Simulation summary

Calculations on Nb_Mo in ordered W₀.₈₇₅Mo₀.₁₂₅ (space group R-3m) (1 of 4 replaced) with PBEsol (remark: doubtful) yield a substitution energy E_sub of -0.4 eV.
With HSE06, we obtain for Pd_Ag (13-fold site) in Ag₄CuIn (space group P4/mmm) (1 of 16 replaced) a substitution energy E_sub of -0.6 eV.
Calculations on Bi_S (site 1 of 2) in TaS₂ (tantalum disulfide) (space group R-3m) (1 of 16 replaced) with r2SCAN (remark: doubtful: it includes the strain energy of another functional's geometry) yield a substitution energy E_sub of 2.5 eV.
Calculations on Fe_Cu in L21 CeCu₂In (1 of 16 replaced) with PBEsol yield a substitution energy E_sub of 1.0 eV.
Calculations on Sc_Zn in Zn₂SiO₄ (zinc silicate) (space group I-42d) (1 of 8 replaced) with HSE06 yield a substitution energy E_sub of -2.3 eV.
Calculations on W_Nb in NbRu₃Si₂ (space group P4/mmm) (1 of 4 replaced) with r2SCAN yield a substitution energy E_sub of 0.5 eV.
Calculations on Na_Pb (site 2 of 7) in Pb₇S₃Se₃Te (space group Cm) (1 of 21 replaced) with MACE-MPA-0 (machine-learned potential) yield a substitution energy E_sub of -0.9 eV.
With r2SCAN+rVV10, we obtain for Cl_O (next to 4 Mg and 2 Ni) in MgNiO₂ (space group Pmmm) (1 of 24 replaced) (remark: doubtful: it includes the strain energy of another functional's geometry) a substitution energy E_sub of 5.2 eV.
With TM, we obtain for Sn_Pt in Bi₂Pt₃Se₂ (space group I2₁3) (1 of 12 replaced) (remark: doubtful: it includes the strain energy of another functional's geometry) a substitution energy E_sub of 1.2 eV.
With r2SCAN, we obtain for Bi_P in black phosphorus (space group Cmce) (1 of 24 replaced) (remark: doubtful: it includes the strain energy of another functional's geometry) a substitution energy E_sub of 0.6 eV.
With HSE06, we obtain for Zn_Co in CoIrMn₆ (space group P-6m2) (1 of 6 replaced) a substitution energy E_sub of -1.0 eV.
With MACE-MPA-0 (machine-learned potential), we obtain for Ga_Al (next to 9 Al and 3 Cu) in Al₄CoCu (space group P3m1) (1 of 16 replaced) a substitution energy E_sub of 0.1 eV.
With r2SCAN+SOC, we obtain for Cd substituting for Al in Pt3Al (space group Pm-3m) (1 in 8) (remark: doubtful: it includes the strain energy of another functional's geometry) a substitution energy E_sub of 2.1 eV.
With r2SCAN, we obtain for substitutional Rb on the K site in potassium metathioborate (KBS2) (space group R-3c) (on 1 of 6 sublattice sites) a substitution energy E_sub of 0.0 eV.
With LDA, we obtain for Pb_Al in sodalite-type Al₆Cd₄O₁₂Te (1 of 12 replaced) (remark: doubtful: it includes the strain energy of another functional's geometry) a substitution energy E_sub of 7.2 eV.
Calculations on Pb_Ge in BaGeSe₄Sr (space group P2₁/m) (1 of 4 replaced) with r2SCAN+rVV10 (remark: doubtful: it includes the strain energy of another functional's geometry) yield a substitution energy E_sub of 1.2 eV.
Calculations on Ga_Al (6-fold site) in Al₃Pt₂ (space group P-3m1) (1 of 27 replaced) with r2SCAN yield a substitution energy E_sub of 0.8 eV.
Calculations on Sn_Pb (5-fold site) in ordered Cs₀.₇₅Na₀.₂₅Pb (space group P2₁/m) (1 of 16 replaced) with LDA (remark: doubtful: it includes the strain energy of another functional's geometry) yield a substitution energy E_sub of -0.1 eV.
Calculations on Cd substituting for In in Ir5InAl4 (space group P4/mmm) (1 in 4) with r2SCAN yield a substitution energy E_sub of 0.2 eV.
Calculations on Ni_Mg in wolframite-type magnesium tungstate (1 of 8 replaced) with r2SCAN+rVV10 yield a substitution energy E_sub of 4.0 eV.
Calculations on Sb_Se in MgPb₂S₂Se (space group P3m1) (1 of 4 replaced) with HSE06 (remark: doubtful: it includes the strain energy of another functional's geometry) yield a substitution energy E_sub of 2.7 eV.
With MS-PBEl, we obtain for C_As (site 3 of 3) in AlAs₃Ga₂ (space group Cc) (1 of 24 replaced) (remark: doubtful: it includes the strain energy of another functional's geometry) a substitution energy E_sub of 2.6 eV.
Calculations on Ni_Cu in Ba₂Cd₂Cu₂S₅ (space group C2/m) (1 of 6 replaced) with PET-OMat-S (machine-learned potential) yield a substitution energy E_sub of 0.6 eV.
Calculations on Zn substituting for Al (next to 6 Al, 3 Cu and 3 Ti) in Ti2CuAl (space group P3m1) (1 in 8) with PET-OMat-S (machine-learned potential) yield a substitution energy E_sub of 0.4 eV.
With HSE06, we obtain for Se_O in GeOSc (space group P4/nmm) (1 of 8 replaced) a substitution energy E_sub of 6.5 eV.
With LDA, we obtain for Sb_S (next to 3 Bi) in BiS₃Sc (space group P2₁/m) (1 of 24 replaced) (remark: doubtful: it includes the strain energy of another functional's geometry) a substitution energy E_sub of 1.7 eV.
With PBEsol, we obtain for Pb_Al (site 1 of 3) in Ag₄Al₃ (space group I4mm) (1 of 15 replaced) (remark: doubtful) a substitution energy E_sub of 0.9 eV.
Calculations on Sr_Ti in C11b PdTi₂ (1 of 18 replaced) with HSE06 yield a substitution energy E_sub of 3.6 eV.
With r2SCAN, we obtain for Pb substituting for Sn (site 2 of 3) in La4GaSn3 (space group Pmm2) (1 in 12) a substitution energy E_sub of 0.3 eV.
Calculations on Te_Po in Cl₆PoRb₂ (space group I4/m) (1 of 4 replaced) with PET-MAD-S 1.6 (machine-learned potential) yield a substitution energy E_sub of 0.7 eV.
Calculations on Al_Mg (site 3 of 3) in Cd₃Mg₃S₅Se (space group Pm) (1 of 6 replaced) with r2SCAN yield a substitution energy E_sub of 2.4 eV.
Calculations on Sr_Y in CaIr₄Y (space group F-43m) (1 of 4 replaced) with r2SCAN yield a substitution energy E_sub of 1.7 eV.